We ran r2SCAN on ZnAu2Ca8 in Cm, monoclinic and found that its principal component of the electric field gradient at the zinc site is -1.29 ×10²¹ V/m², its (V_xx − V_yy)/V_zz at the Zn site is 0.62, its modulus of the zinc nuclear quadrupole coupling e²Qq/h is 3.80 MHz and its highest pure quadrupole resonance frequency of zinc is 1.07 MHz. When double perovskite TaNdSr2O6 is calculated with r2SCAN, the principal component of the electric field gradient at the strontium site is -5.20 ×10²¹ V/m², the (V_xx − V_yy)/V_zz at the Sr site is 0.18, the modulus of the strontium nuclear quadrupole coupling e²Qq/h is 38.4 MHz, the highest pure quadrupole resonance frequency of strontium is 6.38 MHz, the principal component of the electric field gradient at the tantalum site is 4.87 ×10²¹ V/m² and the (V_xx − V_yy)/V_zz at the Ta site is 0.77. When ZnBaOS in Cmcm, orthorhombic is calculated with r2SCAN, the principal component of the electric field gradient at the barium site is -5.13 ×10²¹ V/m², the (V_xx − V_yy)/V_zz at the Ba site is 0.95, the modulus of the barium nuclear quadrupole coupling e²Qq/h is 29.3 MHz, the highest pure quadrupole resonance frequency of barium is 16.7 MHz, the principal component of the electric field gradient at the zinc site is -0.66 ×10²¹ V/m² and the (V_xx − V_yy)/V_zz at the Zn site is 0.28. We ran r2SCAN on Ag4Si in P-421c and found that its principal component of the electric field gradient at the silver site is -6.56 ×10²¹ V/m², its (V_xx − V_yy)/V_zz at the Ag site is 0.67, its principal component of the electric field gradient at the silicon site is 0.92 ×10²¹ V/m² and its (V_xx − V_yy)/V_zz at the Si site is 0.00. We ran r2SCAN+rVV10 on Ba8Sb4H2O in I4/mmm, tetragonal and found that its principal component of the electric field gradient at the oxygen site is 5.95 ×10²¹ V/m², its (V_xx − V_yy)/V_zz at the O site is 0.00, its modulus of the oxygen nuclear quadrupole coupling e²Qq/h is 3.68 MHz, its highest pure quadrupole resonance frequency of oxygen is 1.10 MHz, its principal component of the electric field gradient at the hydrogen site is -0.05 ×10²¹ V/m² and its (V_xx − V_yy)/V_zz at the H site is 0.00. We ran r2SCAN on Y3ScRh4 in P4/mmm and found that its principal component of the electric field gradient at the scandium site is 0.25 ×10²¹ V/m², its (V_xx − V_yy)/V_zz at the Sc site is 0.00, its modulus of the scandium nuclear quadrupole coupling e²Qq/h is 1.34 MHz and its highest pure quadrupole resonance frequency of scandium is 0.286 MHz. We ran r2SCAN on AmPbF7 in P21, monoclinic and found that its principal component of the electric field gradient at the lead site is -3.97 ×10²¹ V/m² and its (V_xx − V_yy)/V_zz at the Pb site is 0.98. When La6GeBi2Te3 in C2/m, monoclinic is calculated with r2SCAN+rVV10, the principal component of the electric field gradient at the germanium site is 1.10 ×10²¹ V/m², the (V_xx − V_yy)/V_zz at the Ge site is 0.07, the modulus of the germanium nuclear quadrupole coupling e²Qq/h is 5.21 MHz, the highest pure quadrupole resonance frequency of germanium is 0.868 MHz, the principal component of the electric field gradient at the bismuth site is 4.28 ×10²¹ V/m² and the (V_xx − V_yy)/V_zz at the Bi site is 0.18. When ZrTi2Pd3 in P4/mmm is calculated with r2SCAN, the principal component of the electric field gradient at the zirconium site is -7.44 ×10²¹ V/m², the (V_xx − V_yy)/V_zz at the Zr site is 0.00, the modulus of the zirconium nuclear quadrupole coupling e²Qq/h is 31.7 MHz, the highest pure quadrupole resonance frequency of zirconium is 9.50 MHz, the principal component of the electric field gradient at the titanium site is 0.88 ×10²¹ V/m² and the (V_xx − V_yy)/V_zz at the Ti site is 0.00. We ran r2SCAN on Pb2Rb2Si2O7 in P-3m1, trigonal and found that its principal component of the electric field gradient at the silicon site is 3.27 ×10²¹ V/m² and its (V_xx − V_yy)/V_zz at the Si site is 0.00. We ran r2SCAN+rVV10 on Y5Sb3 in P63/mcm, hexagonal and found that its principal component of the electric field gradient at the antimony site is 6.68 ×10²¹ V/m², its (V_xx − V_yy)/V_zz at the Sb site is 0.18, its modulus of the antimony nuclear quadrupole coupling e²Qq/h is 87.7 MHz and its highest pure quadrupole resonance frequency of antimony is 26.1 MHz. When Ir3Zr2Sc in P4/mmm, tetragonal is calculated with r2SCAN, the principal component of the electric field gradient at the scandium site is 0.92 ×10²¹ V/m², the (V_xx − V_yy)/V_zz at the Sc site is 0.00, the modulus of the scandium nuclear quadrupole coupling e²Qq/h is 4.88 MHz, the highest pure quadrupole resonance frequency of scandium is 1.05 MHz, the principal component of the electric field gradient at the zirconium site is 3.07 ×10²¹ V/m² and the (V_xx − V_yy)/V_zz at the Zr site is 0.00. When VTi5Sb2 in P-4m2, tetragonal is calculated with r2SCAN, the principal component of the electric field gradient at the vanadium site is -1.52 ×10²¹ V/m², the (V_xx − V_yy)/V_zz at the V site is 0.00, the modulus of the vanadium nuclear quadrupole coupling e²Qq/h is 1.91 MHz, the highest pure quadrupole resonance frequency of vanadium is 0.410 MHz, the principal component of the electric field gradient at the antimony site is -3.13 ×10²¹ V/m² and the (V_xx − V_yy)/V_zz at the Sb site is 0.18. When CuSeS in Pmn21 is calculated with r2SCAN, the principal component of the electric field gradient at the sulfur site is 17.0 ×10²¹ V/m², the (V_xx − V_yy)/V_zz at the S site is 0.14, the modulus of the sulfur nuclear quadrupole coupling e²Qq/h is 28.5 MHz and the highest pure quadrupole resonance frequency of sulfur is 14.3 MHz. We ran r2SCAN+rVV10 on EuAl2Te4 in P4/nbm and found that its principal component of the electric field gradient at the europium site is 4.08 ×10²¹ V/m², its (V_xx − V_yy)/V_zz at the Eu site is 0.00, its modulus of the europium nuclear quadrupole coupling e²Qq/h is 89.1 MHz, its highest pure quadrupole resonance frequency of europium is 26.7 MHz, its principal component of the electric field gradient at the tellurium site is -23.7 ×10²¹ V/m² and its (V_xx − V_yy)/V_zz at the Te site is 0.48. We ran r2SCAN on AlNi4Y2Ge3 in P-4m2, tetragonal and found that its principal component of the electric field gradient at the yttrium site is 3.16 ×10²¹ V/m², its (V_xx − V_yy)/V_zz at the Y site is 0.92, its principal component of the electric field gradient at the aluminum site is -1.95 ×10²¹ V/m², its (V_xx − V_yy)/V_zz at the Al site is 0.00, its modulus of the aluminum nuclear quadrupole coupling e²Qq/h is 6.91 MHz and its highest pure quadrupole resonance frequency of aluminum is 2.07 MHz. When Re2Tl3OBr10 in I4/mmm, tetragonal is calculated with r2SCAN+rVV10, the principal component of the electric field gradient at the rhenium site is 25.6 ×10²¹ V/m², the (V_xx − V_yy)/V_zz at the Re site is 0.44, the modulus of the rhenium nuclear quadrupole coupling e²Qq/h is 1199 MHz, the highest pure quadrupole resonance frequency of rhenium is 347 MHz, the principal component of the electric field gradient at the oxygen site is -3.66 ×10²¹ V/m² and the (V_xx − V_yy)/V_zz at the O site is 0.14. When SnRuCa4 in C2/c, monoclinic is calculated with r2SCAN, the principal component of the electric field gradient at the ruthenium site is -1.08 ×10²¹ V/m², the (V_xx − V_yy)/V_zz at the Ru site is 0.71, the modulus of the ruthenium nuclear quadrupole coupling e²Qq/h is 12.0 MHz, the highest pure quadrupole resonance frequency of ruthenium is 3.33 MHz, the principal component of the electric field gradient at the tin site is 8.18 ×10²¹ V/m² and the (V_xx − V_yy)/V_zz at the Sn site is 0.38. We ran r2SCAN on Ta2NbCo9 in R-3m and found that its principal component of the electric field gradient at the tantalum site is -2.38 ×10²¹ V/m², its (V_xx − V_yy)/V_zz at the Ta site is 0.00, its modulus of the tantalum nuclear quadrupole coupling e²Qq/h is 182 MHz, its highest pure quadrupole resonance frequency of tantalum is 39.1 MHz, its principal component of the electric field gradient at the niobium site is -1.81 ×10²¹ V/m² and its (V_xx − V_yy)/V_zz at the Nb site is 0.00. When AuFe2Sc5 in I4/mcm, tetragonal is calculated with r2SCAN, the principal component of the electric field gradient at the iron site is -2.94 ×10²¹ V/m² and the (V_xx − V_yy)/V_zz at the Fe site is 0.19. When Ba3SrO4 in Pm-3m is calculated with r2SCAN, the principal component of the electric field gradient at the barium site is -0.22 ×10²¹ V/m², the (V_xx − V_yy)/V_zz at the Ba site is 0.00, the modulus of the barium nuclear quadrupole coupling e²Qq/h is 1.28 MHz, the highest pure quadrupole resonance frequency of barium is 0.641 MHz and the principal component of the electric field gradient at the strontium site is 0.00 ×10²¹ V/m². We ran r2SCAN on InPd8Si2 in C2/m, monoclinic and found that its principal component of the electric field gradient at the indium site is 5.35 ×10²¹ V/m², its (V_xx − V_yy)/V_zz at the In site is 0.73, its modulus of the indium nuclear quadrupole coupling e²Qq/h is 99.8 MHz, its highest pure quadrupole resonance frequency of indium is 15.9 MHz, its principal component of the electric field gradient at the silicon site is 1.88 ×10²¹ V/m² and its (V_xx − V_yy)/V_zz at the Si site is 0.19. We ran r2SCAN+rVV10 on C10H7Br3N2O in P-1, triclinic and found that its principal component of the electric field gradient at the oxygen site is 23.1 ×10²¹ V/m², its (V_xx − V_yy)/V_zz at the O site is 0.83, its modulus of the oxygen nuclear quadrupole coupling e²Qq/h is 14.3 MHz and its highest pure quadrupole resonance frequency of oxygen is 3.90 MHz. When Cs2PtCl3F in Amm2 is calculated with r2SCAN+rVV10, the principal component of the electric field gradient at the cesium site is 6.59 ×10²¹ V/m², the (V_xx − V_yy)/V_zz at the Cs site is 0.57, the modulus of the cesium nuclear quadrupole coupling e²Qq/h is 0.546 MHz, the highest pure quadrupole resonance frequency of cesium is 0.113 MHz, the principal component of the electric field gradient at the fluorine site is 15.4 ×10²¹ V/m² and the (V_xx − V_yy)/V_zz at the F site is 0.11. We ran r2SCAN on BiInO3 in Pcca and found that its principal component of the electric field gradient at the bismuth site is -34.6 ×10²¹ V/m², its (V_xx − V_yy)/V_zz at the Bi site is 0.32, its modulus of the bismuth nuclear quadrupole coupling e²Qq/h is 353 MHz, its highest pure quadrupole resonance frequency of bismuth is 58.3 MHz, its principal component of the electric field gradient at the indium site is -4.98 ×10²¹ V/m² and its (V_xx − V_yy)/V_zz at the In site is 0.34. When CuClF4 in P2/c is calculated with r2SCAN+rVV10, the principal component of the electric field gradient at the copper site is 1.22 ×10²¹ V/m², the (V_xx − V_yy)/V_zz at the Cu site is 0.37, the modulus of the copper nuclear quadrupole coupling e²Qq/h is 6.47 MHz, the highest pure quadrupole resonance frequency of copper is 3.31 MHz, the principal component of the electric field gradient at the chlorine site is 76.6 ×10²¹ V/m² and the (V_xx − V_yy)/V_zz at the Cl site is 0.11. When Ga2Mn in P4/mmm, tetragonal is calculated with r2SCAN, the principal component of the electric field gradient at the manganese site is -4.96 ×10²¹ V/m², the (V_xx − V_yy)/V_zz at the Mn site is 0.00, the modulus of the manganese nuclear quadrupole coupling e²Qq/h is 39.6 MHz, the highest pure quadrupole resonance frequency of manganese is 11.9 MHz, the principal component of the electric field gradient at the gallium site is 15.5 ×10²¹ V/m² and the (V_xx − V_yy)/V_zz at the Ga site is 0.67. When Au2KAsS4 in I222, orthorhombic is calculated with r2SCAN+rVV10, the principal component of the electric field gradient at the potassium site is -1.05 ×10²¹ V/m², the (V_xx − V_yy)/V_zz at the K site is 0.75, the modulus of the potassium nuclear quadrupole coupling e²Qq/h is 1.54 MHz, the highest pure quadrupole resonance frequency of potassium is 0.838 MHz, the principal component of the electric field gradient at the arsenic site is -1.20 ×10²¹ V/m² and the (V_xx − V_yy)/V_zz at the As site is 0.16. When PtAsS4 in C2/m is calculated with r2SCAN+rVV10, the principal component of the electric field gradient at the arsenic site is 4.58 ×10²¹ V/m², the (V_xx − V_yy)/V_zz at the As site is 0.65, the modulus of the arsenic nuclear quadrupole coupling e²Qq/h is 34.5 MHz and the highest pure quadrupole resonance frequency of arsenic is 18.4 MHz. We ran r2SCAN on Cr2TiB2 in I4/mmm, tetragonal and found that its principal component of the electric field gradient at the titanium site is -2.66 ×10²¹ V/m², its (V_xx − V_yy)/V_zz at the Ti site is 0.00, its modulus of the titanium nuclear quadrupole coupling e²Qq/h is 15.9 MHz, its highest pure quadrupole resonance frequency of titanium is 3.40 MHz, its principal component of the electric field gradient at the chromium site is -1.15 ×10²¹ V/m² and its (V_xx − V_yy)/V_zz at the Cr site is 0.00. When V2CaK2O7 in P-1, triclinic is calculated with r2SCAN, the principal component of the electric field gradient at the calcium site is -1.97 ×10²¹ V/m², the (V_xx − V_yy)/V_zz at the Ca site is 0.26, the modulus of the calcium nuclear quadrupole coupling e²Qq/h is 1.95 MHz and the highest pure quadrupole resonance frequency of calcium is 0.414 MHz. We ran r2SCAN on W2V3Nb in Cmmm, orthorhombic and found that its principal component of the electric field gradient at the niobium site is 1.44 ×10²¹ V/m², its (V_xx − V_yy)/V_zz at the Nb site is 0.45, its modulus of the niobium nuclear quadrupole coupling e²Qq/h is 11.2 MHz and its highest pure quadrupole resonance frequency of niobium is 1.83 MHz.